Formula; Space group; System; Functional; Remark; Net spin on the atom (in its Voronoi cell) [electrons]
4H-SiC; P63mc; Al on Si's site next to Be on Si's site, 4H polytype, charge 0, spin 1/2, on the hexagonal site of Si and the quasi-cubic site of Si, about Cs symmetry, nucleus: C with 1 Be at 1.80 Å and 3 Si at 1.87 to 1.89 Å, 3.16 Å from the atom with the most spin; PBEsol on HSE06 geometries; "the ground state is unsure; a mean over unlike nuclei or directions; may be spin-contaminated"; 0.040
o-hafnium(IV) oxide; Pca21, no. 29; hafnium-site zirconium (Zr_Hf), charge -1, spin 1/2, about C1 symmetry, nucleus: Zr with 7 O at 2.10 to 2.29 Å, part of the defect and with the most spin; DD-PBE0 on HSE06 geometries; the electron may be partly the host's own; 0.464